MgMoF6 in C2/m was studied in r²SCAN+U+rVV10, where its mass per unit volume equals 3.90 g/cc.

Sr2AuGe2 in C2/m was studied in r²SCAN, where its elastic constant C44 equals 39.0 GPa, its elastic constant C55 equals 31.8 GPa, its elastic constant C66 equals 28.5 GPa, its elastic constant C15 equals -11.6 GPa, its elastic constant C25 equals 0.6 GPa and its elastic constant C35 equals -15.8 GPa.

Within HSE06, FrRb2Au3 in P4/mmm is found to have a theoretical minimum direct band gap of 1.80 eV, a theoretical Eg (with SOC) of 0.53 eV and a theoretical min. direct gap (incl. SOC) of 1.42 eV.

Within r²SCAN shifted to the HSE06 gap, ordered NaGa0.5Al0.5O2 in I-4 is found to have a photon energy at which the direct absorption coefficient reaches 1 μm⁻¹ of 5.45 eV, a theoretical E_onset − Eg of 0.17 eV, a photon energy at which the direct absorption coefficient reaches 10 μm⁻¹ of 5.96 eV, a coefficient of direct absorption for 589 nm light of 0.00 per μm and a maximum theoretical PV efficiency for a 0.5-micrometer-thick absorber (direct absorption only) of 0.0 %.

Within r²SCAN+rVV10, Ag2PdBr4 in Cmce is found to have a volume per atom of 25.9 Å3/atom.

Within r²SCAN, Au14GaSb in Amm2 is found to have a theoretical bandgap of 0.00 eV.

PdSn4S3 in Pm was studied in r²SCAN+rVV10, where its σ_abs/V for a small spherical nanoparticle in water at λ = 400–700 nm equals 12 μm²/μm³ and its σ_abs/V for a small spherical nanoparticle in water at λ = 700–1350 nm equals 5.5 μm²/μm³.

Within r²SCAN+rVV10, MnMo6Te6 in C2/m is found to have a DOS at EF of 0.12 per eV per atom.

Within r²SCAN+rVV10, SmAsTe in Pnma is found to have an average Bader volume of Sm of 18.6 Å³, an average Bader volume of As of 24.8 Å³ and an average Bader volume of Te of 35.0 Å³.

Within r²SCAN, Sr2PdZn3Sn4 in P-4m2 is found to have a reflection dip wavelength λ_dip of 610 nm and a reflectance at the dip of 48 %.

Within r²SCAN, HfPtAl in P-62m is found to have a DOS at EF of 0.65 per eV per atom.

Within r²SCAN, TaNbSn in I4mm is found to have an avg. Im ε_inter for λ from 800 to 2500 nm of 29.

Within r²SCAN, Mg2NbN3 in C2/c is found to have a per-atom electron population of the occupied Nb(4d) states of 3.0, a DOS-weighted average of E − E_VBM over occupied Nb 4d states of -3.67 eV, a per-atom electron population of the occupied N(2p) states of 4.5 and a DOS-weighted average of E − E_VBM over occupied N 2p states of -2.56 eV.

Within r²SCAN, TlV2S4 in Imm2 is found to have a convex hull distance ΔE_hull of 31 meV per atom, a cohesive energy (E_coh) of 4.31 eV atom⁻¹, a mass per unit volume of 4.91 g/cc and a formation enthalpy with spin-orbit coupling of -0.973 eV atom⁻¹.

Rb2SrSn2Te4 in C2/m was studied in r²SCAN+rVV10, where its NN Sn–Te separation equals 2.84 angstrom, its NN Sr–Te separation equals 3.30 angstrom and its NN Rb–Te separation equals 3.64 angstrom.

CuC2O4·3H2O in Pcca was studied in r²SCAN+U+rVV10, where its total magnetic moment per atom equals 0.06 μB/atom.